Calculations on GeIrO4 [#65] with DFT (r2SCAN) yield an O 2p orbital occupancy per atom of 4.9 and a DOS-weighted average of E − EF over occupied O 2p states of -5.02 eV.